Computed values

formula & symmetry & case & theory & result & measured \\
\hline
Pd13Ge2 & C2/m & - & r2SCAN & volume 15 Å³ per atom & - \\
zinc telluride & - & temperature: 900, bands: hse06, doping: 20 & Boltzmann transport at a constant relaxation time (r2SCAN's bands fitted to HSE06's, with spin-orbit coupling) & Seebeck coefficient with 10²⁰ holes per cm³ at 900 K from the bands alone 218 μV/K; conductivity mass with 10²⁰ holes per cm³ at 900 K 0.53 mₑ; complexity factor with 10²⁰ holes per cm³ at 900 K 1.9; peak power factor with holes at 900 K for 10 fs 30.8 μW/(cm K²); peak power factor with holes at 900 K for 10 fs along the best axis 30.8 μW/(cm K²); ratio of the best axis's peak power factor with holes at 900 K to the worst axis's at that doping 1.0 & - \\
thortveitite-type indium germanate & C2/m & - & AMSET without the carriers' screening of phonons (r2SCAN's bands fitted to HSE06's, with spin-orbit coupling) & mobility of electrons at 900 K by AMSET 7 cm²/(V s); peak power factor with electrons at 900 K by AMSET 1.4 μW/(cm K²); Seebeck coefficient with 10¹⁹ electrons per cm³ at 900 K by AMSET -282 μV/K; peak figure of merit with electrons at 900 K for an assumed lattice 0.11; mobility of electrons at 900 K by AMSET along the second-best axis 7 cm²/(V s); rate at which polar phonons scatter electrons in the pure crystal at 900 K 846.7 per ps & - \\
corundum-type indium(III) oxide & R-3c & - & Boltzmann equation in r2SCAN & share of the lattice thermal conductivity that is tunnelling between modes at 300 K by the Boltzmann equation in r2SCAN 1.90 %; ratio of the best direction's lattice thermal conductivity to the worst's at 300 K by the Boltzmann equation in r2SCAN 1.00; lattice thermal conductivity in its worst direction at 300 K by the Boltzmann equation in r2SCAN 16.04 W/(m K); mean width of the phonons, as a share of their frequency, at 300 K by the Boltzmann equation in r2SCAN 1.82 %; mean lattice thermal conductivity in r2SCAN at 300 K 16.0 W/(m K) & In2O3 (Ia-3): thermal conductivity = 10 W/(m K) (300 K) \\
Sc3Ir3Ge2B & P-62m & - & PBEsol & phonon-limited resistivity at 300 K along the best direction 8.83 μΩ cm; ratio of the highest to the lowest resistivity by direction 18.10; phonon-limited resistivity at 77 K by Ziman's formula 3.99 μΩ cm; rise of the phonon-limited resistivity with temperature at 300 K 0.367 % per K; Drude lifetime of the electrons at 300 K 9.1 fs; plasma energy in PBEsol 4.74 eV & - \\
Sr2Rh6P5 & I4/mmm & - & r2SCAN & computed band gap 0.0 eV & - \\
Tb2Fe17C2 & C2/m & - & r2SCAN & volume 13 Å³ per atom & - \\
Pd2AgGa & P4/mmm & - & linear response in r2SCAN & electron-phonon coupling λ in r2SCAN 0.20 & - \\